Calculated properties

Compound	Symmetry	System	Theory	Density of states within about 0.2 eV of the Fermi energy [states/eV per atom]
NiPS	Pca21	(100) surface, 10.9 Å film	LDA	0.484